CuAl2-type FeGe2, dilute limit of Hg doping by r²SCAN -> enthalpy of solution of Hg 1.15 eV, enthalpy of dissolution per Hg atom at saturation 1.15 eV, volume change per Hg solute atom 8.6 Å^3
TaRu3 intermetallic (Pm-3m), dilute limit of Hg doping by r²SCAN -> enthalpy of solution of Hg 0.77 eV, enthalpy of dissolution per Hg atom at saturation 0.77 eV, volume change per Hg solute atom 4.9 Å^3
ordered Zr0.5Ti0.5N (R-3m), dilute limit of Hg doping by r²SCAN -> enthalpy of solution of Hg 4.14 eV, enthalpy of dissolution per Hg atom at saturation 4.14 eV, volume change per Hg solute atom 3.6 Å^3